silver aluminium sulfide (AgAlS₂) [R-3m, #166] | DFT (PBEsol) | E_f: -0.75 eV per atom